Calculated properties

| Formula | Space group | System | Method | Remark | Result |
|---|---|---|---|---|---|
| SnAl5Pd3Ru3 | Cmm2 | -1% (001) biaxial strain | TASK | - | calculated band gap 0.00 eV |
| InNi2Gd2 | P4/mbm | - | DFT (PBEsol) | - | bulk modulus 88 GPa |
| GaIn2BN4 | Amm2 | - | r2SCAN meta-GGA | - | calculated band gap 0.64 eV |
| In3MgEu4 | R-3m | cell parameters taken from Ca4MgIn3 | DFT (PBEsol) | - | elastic constant C13 14.92 GPa; elastic constant C33 101.2 GPa; elastic constant C44 17.84 GPa; largest spin moment on one atom 6.843 μB; Poisson's ratio (Hill average) 0.299; longitudinal speed of sound in a polycrystal 3.106 km/s |
| Fe4MnV | F-43m | - | DFT (PBEsol) | doubtful | bulk modulus 175 GPa |
| Sn3In | I-42d | - | HSE06 hybrid DFT | - | formation energy 0.09 eV per atom |
| Zn4Ca2S5Te | P3 | - | PET-OMAD-S (machine-learned potential) | - | elastic constant C44 11.46 GPa; Poisson's ratio (Hill average) 0.380; longitudinal speed of sound in a polycrystal 4.427 km/s; transverse speed of sound in a polycrystal 1.947 km/s; elastic Debye temperature 227.6 K |
| MoAg2LiO3F3 | R3 | cell parameters taken from Na2LiMoO3F3 | TASK | - | calculated band gap 2.71 eV |
| CrTi4N4 | I4/m | +1.2% (001) biaxial strain | HSE06 hybrid DFT | doubtful | volume 10.4 Å³ per atom |
| InSbSe4 | P-1 | - | HISS | doubtful: it includes the strain energy of another functional's geometry | energy relative to the P2/m order -79.43 meV/atom |
| rhombohedral perovskite AlBiO3 | - | [11-20] axis strained by +2.4%, remaining dimensions unchanged | MS2 | doubtful | hole mass (harmonic mean over directions) 2.464 m_e |
| ScCo2Ga2 | I4/mmm | - | DFT (PBEsol) | - | formation energy -0.33 eV per atom |
| Br3F | Cmc21 | - | v2-sregTM | - | hole mass (harmonic mean over directions) 3.489 m_e |
| Pd4Ni | I4/mmm | - | EAM (force field) | - | volume 14.1 Å³ per atom |
| Zn4P6N12O | I-43m | - | DFT-LDA | - | volume 11.0 Å³ per atom |
| chalcopyrite CdSiAs2 | I-42d | - | PET-OMat-S (machine-learned potential) | - | volume 24.8 Å³ per atom |
| MgCr3VSe8 | R3m | on the lattice of MgCr3VS8 | DFT (PBEsol) | doubtful: this method may have relaxed the cell to another structure than the given one | net magnetic moment 0.22 μB per atom |
| iron carbide | R-3c | spin-parallel state | DFT-LDA | - | density of states within about 0.2 eV of the Fermi level 0.857 states/eV per atom; spin polarisation near the Fermi level -39.29 %; largest spin moment on one atom 1.687 μB |
| PtPbN | P42/mmc | - | DFT-LDA | - | volume 18.6 Å³ per atom |
| Zn6Sc2Ca | P6/mmm | - | DFT (PBEsol) | - | formation energy -0.31 eV per atom |
| UFe2P2 | P4/nmm | +0.5% biaxial strain in the (001) plane | DFT (PBEsol) | - | strain normal to the (001) plane -0.434 % |
| Ga3Ca3Si2SbO14 | P321 | -1.5% (0001) biaxial strain | r2SCAN meta-GGA | - | mean electron effective mass 0.46 electron masses |
| Sr6TeS4Se | C2/m | 1 GPa | SCAN | - | hole mass (harmonic mean over directions) 0.536 m_e |
| K2SI3Br3 | Fmm2 | - | DFT (PBEsol) | - | formation energy -0.88 eV per atom |